{"formula": "HfSiZr2O8", "sg": "I-42m, no. 121", "xc": "DFT-PBEsol", "electron effective mass [electron masses]": 1.41}
{"formula": "GeSiO4", "sg": "I41md", "case": "+1% uniaxial strain along [110]", "xc": "DFT-PBE", "electron effective mass [electron masses]": 0.35}
{"formula": "SrZnSe2", "sg": "P3m1", "case": "at 0.5 GPa", "xc": "GLLB-SC", "electron effective mass [electron masses]": 0.17}
{"formula": "ordered Bi2S1.5Te1.5", "case": "two-dimensional crystal, biaxial strain ε∥ = +2.4%", "xc": "GLLB-SC", "electron effective mass [electron masses]": 0.16}
{"formula": "MoTe2", "case": "two-dimensional crystal, +0.8% in-plane uniaxial strain perpendicular to the shortest lattice vector", "xc": "DFT (LDA)", "electron effective mass [electron masses]": 0.54}
{"formula": "AlScY2O6", "sg": "P-6m2, no. 187", "case": "at p = 9 GPa", "xc": "DFT-PBEsol", "electron effective mass [electron masses]": 0.84}
{"formula": "alpha-Cs3Sb2Cl9", "sg": "P321, no. 150", "case": "under biaxial strain of -0.75% in the (11-20) plane", "xc": "BLYP", "electron effective mass [electron masses]": 1.05}
{"formula": "Mo2W2S3Te5", "sg": "Pm, no. 6", "xc": "optB88-vdW", "electron effective mass [electron masses]": 0.73}